Calculated properties

r2SCAN+rVV10 predicts that C10H8Cl2N2O2 [Cc] has an electron effective mass of 3.10 electron masses. r2SCAN predicts that tetragonal CeIrAl4Si2 [P4/mmm, tetragonal] has a plasma frequency of 2.72 eV, a rms Fermi velocity of 4.17 ×10⁵ m/s, a resistivity times mean free path of 31.7 ×10⁻¹⁶ Ω m², a lowest plasma frequency of 2.20 eV, a highest plasma frequency of 2.94 eV and a resistivity times mean free path along best axis of 27.5 ×10⁻¹⁶ Ω m². r2SCAN predicts that La3Ni2RhSn3 [P-62m] has a quadrupole coupling size (Ni) of 37.9 MHz, a highest NQR line (Ni) of 18.9 MHz, a field gradient Vzz (Rh) of 3.35 ×10²¹ V/m², a field gradient's asymmetry (Rh) of 0.00, a field gradient Vzz (Sn) of 9.49 ×10²¹ V/m² and a field gradient's asymmetry (Sn) of 0.80. r2SCAN predicts that LaNi4P12 [Im-3] has an electrons per atom (filled shells, La 5d) of 2.2, a band centre from the Fermi level (filled shells, La 5d) of -5.55 eV, an electrons per atom (filled shells, La 4f) of 0.3, a band centre from the Fermi level (filled shells, La 4f) of -2.51 eV, an electrons per atom (filled shells, Ni 3d) of 8.8 and a band centre from the Fermi level (filled shells, Ni 3d) of -3.23 eV. r2SCAN gives K2V8O21 [C2/m] a mean Bader basin volume (K) of 19.5 Å³, a mean Bader basin volume (V) of 6.7 Å³ and a mean Bader basin volume (O) of 14.2 Å³. r2SCAN gives tetragonal CaPtIn6 [P4/mmm, tetragonal] a width of hyperbolic range of 0.00 eV and a mean interband ε2 from 800 to 2500 nm of 33. r2SCAN + SOC predicts that orthorhombic TiSnS3 [Pnma, orthorhombic] has a valence spin splitting of 0.00 meV, a valence spin splitting coefficient α of 0.00 eV Å, a conduction spin splitting of 0.00 meV and a conduction spin splitting coefficient α of 0.00 eV Å. r2SCAN+rVV10 predicts that rhombohedral YAgSe2 [R-3m, rhombohedral] has an energy above hull of 122 meV/atom, a cohesive energy of 4.54 eV/atom and a density of 4.91 g/cm³. As measured, YAgSe2 (orthorhombic, AgErSe2 type, P212121) has a density of 5.79 g/cm³ (X-ray density).